Simulation summary

## clean GaP(110) surface, etch step *GaCl2 + Cl2(g) → *GaCl2-Cl + Cl (on 1 P), where Cl is shared with Ga (Cl2 splitting its Cl-Cl bond; once the site has reacted with 2 Cl2), simulation cell of 1.25 nm²
r²SCAN+rVV10 results
remark: the molecule first splits at other atoms; the saddle covers only a later part of the step
Ga-Cl distance at the transition state (a bond that the reaction forms): 2.71 Å
Cl-Cl distance at the transition state (a bond that the reaction breaks): 3.56 Å

## clean GaSb(110) surface, etch step *Ga + *SbH2 + HCl(g) → *Ga-Cl + SbH3(g) (HCl turning SbH2 into SbH3; once the site has reacted with 2 HCl), simulation cell of 1.58 nm²
r²SCAN+rVV10 results
remark: the saddle covers only a later part of the step
Ga-Cl distance at the transition state (a bond that the reaction forms): 2.39 Å
Sb-H distance at the transition state (a bond that the reaction forms): 2.02 Å
Cl-H distance at the transition state (a bond that the reaction breaks): 1.53 Å
Sb-Ga distance at the transition state (a bond that the reaction breaks, shorter of two): 2.69 Å
Sb-Ga distance at the transition state (a bond that the reaction breaks, longer of two): 3.65 Å